Calculated properties

hexagonal DyCuPb intermetallic [P6_3/mmc] was studied in r²SCAN, where its states at the Fermi level per eV per atom of its element (Dy 5d) equals 0.57, its states at the Fermi level per eV per atom of its element (Cu 3d) equals 0.079, its states at the Fermi level per eV per atom of its element (Pb 6s) equals 0.008 and its states at the Fermi level per eV per atom of its element (Pb 6p) equals 0.14.